First-principles data

O-terminated TiN(111) (1 ML of O on the sites of the next N layer, with H on one third of the O atoms), Al atom (bonded to 3 C, and to O of the surface) of intact adsorbed AlMe3, coverage 1.08 per nm²; r2SCAN ΔSCF on r2SCAN+rVV10 geometries (remark: its lab check passed, but had no case like this; an idealized termination; its calibration, in a metal, may not carry over); Al 2p3/2 BE (vs. EF, one-point calibration to experiment) 72.70 eV